DFT results

crystal	system	method	remark	specific resistance [fΩ m²]	mean electron reflection probability [%]	Landauer conductance per area [×10¹⁵ S/m²]
junction of two fcc Ir(111) electrodes with 12.1 H atoms per nm² between them	listed from the bottom up, close-packed rows parallel, the two leads aligned	PBEsol + SOC + Landauer transport	the same calculation in r2SCAN missed its lab check on sharp joins of pure metals; an idealized interface	0.311	36.0	1.158
hcp Ru(0001)/7 B atoms per nm²/hcp Ru(0001) junction	listed from the bottom up, close-packed rows parallel	LAK + Landauer transport	the same calculation in r2SCAN missed its lab check on sharp joins of pure metals; an idealized interface	0.531	47.6	0.8954
junction of two fcc Rh(111) electrodes with 12.4 H atoms per nm² between them	listed from the bottom up, close-packed rows parallel, the two leads aligned	PBEsol + Landauer transport	the same calculation in r2SCAN missed its lab check on sharp joins of pure metals; an idealized interface	0.0912	16.5	1.809